Computed values

interstitial H in amorphous In-Ga-Sn-Zn oxide (In:Ga:Sn:Zn = 2:1:1:2), 145-atom sample no. 6, Fermi level at the conduction band minimum, against ½H2
functional: r2SCAN
remark: a learned potential made the glass; not checked against measurements
formation energy at the most stable site in charge state +1: -1.66 eV
lowest formation energy over sites at charge -1, considering only hydride configurations at -1: 1.00 eV

clean InP(110) surface, surface P atom (bonded to 3 In, and to C of the adsorbate; 0.2 Å below the adsorbate-free surface's top heavy atom) beside intact adsorbed hexafluoroacetylacetone (enol), coverage 0.68 × 10¹⁴ cm⁻²
functional: r2SCAN ΔSCF on r2SCAN+rVV10 geometries
remark: its lab check passed, but had no case like this
binding energy Eb of the phosphorus 2p3/2 level with respect to the vacuum level of the surface without adsorbates (calibrated to one measured line): 134.15 eV
P 2p3/2 CLS relative to the substrate component: 0.83 eV
P 2p3/2 CLS in the initial-state approximation, relative to the substrate peak: 0.63 eV
P 2p3/2 XPS shift due to final-state effects, measured from the substrate's own peak: 0.20 eV

the gas-phase dissociative electron attachment e⁻ + SePh2 → SePh + Ph⁻
functional: PBE0-D3(BJ)//ωB97X-D3(BJ)
remark: not checked against measurements
thermochemical reaction threshold ΔE(0 K): 2.09 eV

first intermediate in the aqueous cleavage of the Si-H bond of SiH3-H by OH⁻ with N(CH3)4⁺, 3 further explicit waters, etchant at 1 mol/L, its parts already together, associative path; at this point: adduct
functional: B3LYP-D4/C-PCM
internuclear distance of the scissile Si–H bond to the leaving group: 1.500 angstrom
Si-O bond length (entering group): 1.927 angstrom
entering group–reaction centre–leaving group bond angle: 89 deg

MoO2(OH)-NHMoO2OH + HF2⁻ reaction in water (Mo–N cleavage, cluster model of an oxidized Mo nitride surface), 3 added explicit waters, c(etchant) = 1 mol/L, via initial addition of the new group to the metal
functional: r2SCAN-D4/SMD//B3LYP-D4
remark: this method missed its lab check; the change with temperature is unreliable; another path, with a much lower barrier, may be taken instead; the metal has fewer neighbors than in many solids, so may react far more easily than its film; the metal may hold too few waters; ωB97M-V's barriers on metals are below measured ones; forms with a further bridge, which can be much lower, were left out
log10 of the Eyring rate constant per bond (s⁻¹) at 80 °C and 1 M etchant: 9.3

antiferrodistortive SrTiO3, Pt-for-Ti substitution, charge +1, spin 1/2, about C1 symmetry, nucleus: Pt with 6 O at 1.93 to 1.99 Å, part of the defect and with the most spin
functional: HSE06
remark: transition-metal guests' couplings missed their lab check; much of the isotropic part may be the PAW potential's error; some of the distortion may be the host's own; the orbital term is left out, and may be large
isotropic hyperfine interaction a_iso with platinum-195: -621 MHz

Si2H6* on Si-precovered Mo(321), 5.4 Si nm⁻², surface cell area 1.11 nm²
functional: optB88-vdW//rev-vdW-DF2
remark: the same calculation in rev-vdW-DF2 missed its lab check on clean surfaces; an adsorbate has partly split; it may split as it lands
E_ads (negative if bound): -2.70 eV

ordered Hf0.5Zr0.5O2 (Pc, no. 7), defect pair of a Sr-for-Hf substitution and a Ga-for-Hf substitution, polar orthorhombic phase, Hf and Zr in alternate (001) planes, charge -3, atom: O with 1 Ga at 1.89 Å, 1 Zr at 2.00 Å and 1 Sr at 2.35 Å, 1.9 Å from the defect
functional: HSE06 ΔSCF on r2SCAN geometries
remark: such values missed their lab check
ΔEB(O 1s) relative to the same site in the perfect lattice: -0.85 eV
O 1s core-level shift with respect to the site-averaged pristine bulk value: -1.09 eV

Ru(CH3)(CO)2* dissociation into Ru(CH3)(CO)* and CO* on Ru(0001)
functional: harmonic transition-state theory on optB88-vdW//rev-vdW-DF2
remark: the same calculation in rev-vdW-DF2 missed its lab check on barriers; a ligand is bound by another atom than usual
log10 k_fwd (s⁻¹) at 200 °C: 10.6
log10 k_fwd (s⁻¹) at 300 °C: 11.0
log10 k_fwd (s⁻¹) at 400 °C: 11.4

otherwise clean Si(001)-2×1 with one Ge atom occupying the closest equivalent top site that is not bonded to the site, reaction SiH2Cl* → SiH2* + Cl* (decomposition of an adsorbed fragment; the group's Cl moves to a surface Si atom that is three or more bonds from its site, and its Si atom bonds to a surface Si atom that is two bonds from its site) at the two atoms of one dimer (Si-SiH2Cl and Si-Cl), 2.36 nm² surface cell
functional: HSE06-D3(BJ)//r2SCAN+rVV10
remark: not checked against measurements; the reference surface relaxed to a lower form
ΔEr to the product at the lowest-energy site found: -0.73 eV

hydroxylated α-cristobalite SiO2(101) (single silanols, 4.9 OH/nm²), reaction O-H* + SiH3Me → O-SiH2Me* + H2 (first ligand exchange), 1.63 nm² supercell
functional: transition-state theory on rev-vdW-DF2//r2SCAN+rVV10
remark: r2SCAN+rVV10 missed its lab check on barriers
log_10 k(300 °C) for barrier crossing by the adsorbed reactant (k in s⁻¹): -2.2
log_10 k(400 °C) for barrier crossing by the adsorbed reactant (k in s⁻¹): -0.2

wurtzite BeO, Re-for-Be substitution, each chemical potential set to the energy per atom of the pure element
functional: HSE06
remark: a hybrid suits this metal reservoir poorly; not checked against measurements
defect formation energy E^f for a mid-gap Fermi level: 10.90 eV
equilibrium charge state for a mid-gap Fermi level: 1 e
E_f(q = +4, EF = E_VBM): 0.47 eV
E_f(q = +3, EF = E_VBM): 0.71 eV
E_f(q = +2, EF = E_VBM): 2.79 eV
E_f(q = +1, EF = E_VBM): 6.12 eV

α-Ga2O3 (R-3c) with Ti on 1.56% of the Ga sites (6.5×10²⁰ cm⁻³), periodic array of neutral dopants, at the undoped r2SCAN lattice, site symmetry 1, no spin-orbit coupling
functional: TASK on r2SCAN geometries
remark: not checked against measurements; another form is close in energy, and other methods may prefer it
average energy of the third-lowest majority-spin Ti-d-derived state in the conduction band, referenced to the valence band maximum: 7.45 eV
bottom of the third-lowest majority-spin Ti d level in the conduction band (above the valence band edge): 7.41 eV
top of the third-lowest majority-spin Ti d level in the conduction band (above the valence band edge): 7.48 eV
fractional occupation of the third-lowest majority-channel Ti d state in the conduction band: 0.0 %
share on Ti of the third-lowest majority-spin Ti d level in the conduction band: 52 %

Ge(111) covered by 1 ML Br (one per top Ge atom), etch step (*Ge)2GeBr2 + HF(g) → (*Ge)GeBr2F + *GeH (HF breaking the Ge-Ge back bond; once the site has reacted with 1 Br2), 1.25 nm² surface cell
functional: rev-vdW-DF2//r2SCAN+rVV10
remark: not checked against measurements; an adsorbed atom starts beneath the surface; includes the strain of a crowded layer
lowest reaction energy found among the sites, separated reactants to product: -0.19 eV

monoclinic ZrO2 (P21/c), Cl on O's site next to Mg on Zr's site, charge -2, spin 1/2, on the O site with 3 Zr at a mean 2.09 Å, about C1 symmetry, nucleus: Zr with 7 O at 2.07 to 2.27 Å, 3.18 Å from the atom with the most spin
functional: HSE06
remark: not checked against measurements
CQ(⁹¹Zr): -10.5 MHz
EFG asymmetry parameter η: 0.74

single Mg atom adsorbed at an A-type, square-microfaceted step of Os(0001)
functional: r2SCAN+rVV10
remark: this method missed its lab check on metal adatoms
adatom adsorption energy at the lower step edge, referenced to the isolated atom (negative if bound): -3.680 eV

oxidation of the Ge–Si bond in Ge(SiH3)(OH)2-SiH3 (a cluster model of SiGe) by aqueous H2O2 in the presence of NH3, 3 additional explicit water molecules, 1 M preassociated etchant, stepwise oxidation
functional: ωB97M-V/SMD//B3LYP-D4
remark: this method missed its lab check
Gibbs energy of the third transition state relative to the separated reactants (Ge-O forms, O-O breaks and H transfer, 25 °C): 47.9 kJ/mol

the reaction CCHCHCHCCHCHC* → CCHCHCCCHCHC* + H* on Pt(111)
functional: r2SCAN+rVV10//rev-vdW-DF2
remark: the same calculation in rev-vdW-DF2 missed its lab check
barrier height from the adsorbed reactant to the transition state: 0.85 eV

free monolayer of h-BN, one impact of a neutral 25 eV Cl atom, incident along the normal, on a line that passes 0.71 Å from B at the top and 0.73 Å from N at the top, slab at 0 K, depths below the host's highest atom, negative above it
functional: r2SCAN molecular dynamics
remark: one trajectory, not a mean
instantaneous depth of the bombarding particle 52.8 fs into the trajectory: -0.46 angstrom
instantaneous depth of the bombarding particle 93.8 fs into the trajectory: -0.18 angstrom
instantaneous depth of the bombarding particle 129.8 fs into the trajectory: -0.72 angstrom
instantaneous depth of the bombarding particle 161 fs into the trajectory: -1.31 angstrom
instantaneous depth of the bombarding particle 241.3 fs into the trajectory: -2.23 angstrom
instantaneous depth of the bombarding particle 283.2 fs into the trajectory: -2.61 angstrom

hydroxyl-covered anatase TiO2(001) with a terminal OH density of 4.7 × 10¹⁴ cm⁻², Al atom (bonded to 3 C, and to O of the surface) of intact adsorbed AlMe3, coverage 0.78 × 10¹⁴ cm⁻²
functional: r2SCAN+rVV10
remark: the real surface's full reconstruction is left out; at best metastable, as a reacted form is lower
Al-C bond length (min): 1.98 angstrom
longest Al–C bond: 1.99 angstrom
aluminum–oxygen bond distance to the surface: 1.93 angstrom
perpendicular height above the outermost heavy atom of the adsorbate-free substrate: 1.8 angstrom

pre-reactive complex for gas-phase ligand exchange between SiH2I2 and Al(CH3)2Cl to form SiHClI2 and AlH(CH3)2, total electron spin 0
functional: r2SCAN-D4//ωB97X-D3(BJ)
remark: not checked against measurements
enthalpy change from the free reactants at 298 K: -29.2 kJ/mol

S on Si's site near the interface of HfO2/SiO2 on Si0.75Ge0.25(001) strained to Si, 2.5 Å into the Si0.75Ge0.25 from interface 1, the upper (001) face of Si0.75Ge0.25 against SiO2
functional: TASK
remark: one site in one model; one charge is only metastable; includes a wider rearrangement of the stack; the same calculation in HSE06 missed its lab check
E(+2/+1) − EV, with EV of Si0.75Ge0.25: -0.19 eV

bare wurtzite ZnO(10-10) surface, Cl atom (in BCl2; bonded to B, and to Zn of the surface) of reacted BCl3 (split into BCl2 (on O and Zn) and Cl (on Zn)), coverage 0.75 × 10¹⁴ cm⁻²
functional: r2SCAN ΔSCF on r2SCAN+rVV10 geometries
remark: its lab check passed, but had no case like this; other products may be lower
binding energy Eb of the chlorine 2p3/2 level with respect to the vacuum level of the surface without adsorbates (calibrated to one measured line): 206.01 eV

hexagonal La2O3, Fe-for-La substitution, charge +1, spin 3, about Cs symmetry, nucleus: Fe with 4 O at 1.90 to 1.92 Å, part of the defect and with the most spin
functional: HSE06
remark: transition-metal guests' couplings missed their lab check; the orbital term is left out, and may be large
⁵⁷Fe isotropic HFC constant: -13.8 MHz
⁵⁷Fe dipolar hyperfine parameter A_dip (A∥ = A_iso + 2A_dip): -0.01 MHz